BLYP predicts that trigonal Mg2CaN2 (space group No. 164) (-2.25% axial strain in the [0001] direction) has an energy relative to the unstrained cell of 3.413 meV/atom and a uniaxial stress, positive in tension of -3.500 GPa.